{"formula": "amorphous SiO2 sandwiched between TiN(001) electrodes with 1.7 additional O atoms/nm²", "case": "Si atom (bonded to 2 O at 1.63 to 1.71 Å, 1 N at 1.76 Å and 1 Si at 2.56 Å; 1.4 Å from the defect's centre; 2.0 Å into the amorphous SiO2 from the electrode's outer plane) at an O vacancy (2.0 Å into the amorphous SiO2 from the electrode's outer plane) in a stack", "xc": "LAK ΔSCF on r2SCAN geometries", "remark": "atoms' shifts narrowly missed their lab check; one small model of the interface; the oxide's binding energies are probably too high", "Si 2p BE (vs. EF, calibrated to one measured line) [eV]": 102.59}